Simulation summary

crystal & symmetry & system & method & strain perpendicular to the (0001) plane [%] \\
\hline
TaNbS$_{4}$ & P$\bar{3}$m1 & -2% biaxial strain in the (0001) plane & r²SCAN+D3(BJ) & 0.516 \\
Y$_{3}$Ni$_{2}$Ag$_{3}$ & P$\bar{6}$2m & +2% biaxial strain in the (0001) plane & r2SCAN & -2.265 \\